1. wurtzite AlN (P63mc), Mg on Al's site next to Zn on Al's site, charge +1, spin 3/2, about C1 symmetry, nucleus: N with 2 Al at 1.87 Å, 1 Zn at 2.00 Å and 1 Mg at 2.04 Å, 3.31 Å from the atom with the most spin: HSE06 (remark: the ground state is unsure) ¹⁴N principal hyperfine coupling constant (smallest in magnitude) -3.04 MHz, principal component of A(¹⁴N) with the second-largest magnitude -4.37 MHz, ¹⁴N hyperfine A-tensor eigenvalue with the largest absolute value 21.3 MHz, part of the ¹⁴N hyperfine constant a_iso due to core-electron spin polarization -8.94 MHz
2. h-BN (P63/mmc), O on N's site next to Si on B's site, at the measured lattice, charge -1, spin 1/2, about C1 symmetry, nucleus: N with 3 B at 1.42 to 1.52 Å, 3.12 Å from the atom with the most spin: HSE06 (remark: this charge is never the stable one) ¹⁴N principal hyperfine coupling constant (smallest in magnitude) 8.35 MHz, principal component of A(¹⁴N) with the second-largest magnitude 8.40 MHz, ¹⁴N hyperfine A-tensor eigenvalue with the largest absolute value 12.2 MHz, part of the ¹⁴N hyperfine constant a_iso due to core-electron spin polarization -0.83 MHz